First-principles data

| Crystal | Space group | Case | Functional | Remark | Work function [eV] |
|---|---|---|---|---|---|
| ordered PtS0.5Se1.5 | - | point defect Sb_Se (site 5 of 6) in a sheet, 5.56% Sb-doped | r²SCAN | doubtful | 5.99 |
| Ba3Au (11-20) surface | R-3m | slab thickness = 9.2 Å | PBEsol | - | 2.45 |
| Ti2NbSn (001) surface | Cmcm | slab thickness = 7.1 Å | PBEsol | - | 4.36 |
| TaWCo4 | P63mc | (10-10) surface, 8.1 Å film | r²SCAN | - | 4.42 |
| LaCu2P2 | I4/mmm | (101) surface, 11.0 Å film | r²SCAN | - | 4.85 |
| Ti2NbSb (110) surface | P4/mmm | slab thickness = 9.7 Å | HSE06 | - | 4.28 |
| Pd6SiSb2 | P-62m | (10-10) surface, 12.1 Å film | r2SCAN+SOC | - | 4.63 |
| Ni3Si (100) surface | I4/mmm | slab thickness = 3.5 Å | r2SCAN+rVV10 | - | 4.77 |
| Zr5Ni2 | C2/c | (001) surface, 9.3 Å film | HSE06 | - | 3.60 |
| TaMoSe4 | Pm | sheet, 1 layer | HSE12s | - | 5.72 |
| AgAl5 (10-10) surface | P-3m1 | slab thickness = 5.0 Å | mBEEF | - | 4.32 |
| ScPd5Ag2 | I4/mmm | (100) surface, 6.0 Å film | r2SCAN+D3(BJ) | - | 4.44 |
| MgScS2 (10-10) surface | R-3m | slab thickness = 10.4 Å | r²SCAN | - | 4.02 |
| KOsOCl4 | C2/m | 2D sheet, 1 layer thick | rVV10 | - | 6.91 |
| ZrNbSn (001) surface | I4/mmm | slab thickness = 15.4 Å | HSE06 | - | 3.52 |
| Ti2FeIn | - | (110)-oriented slab, ≈8-Å-thick layer with the outermost In substituted by Al, indices in the ordered crystal's lattice basis | LDA | - | 4.51 |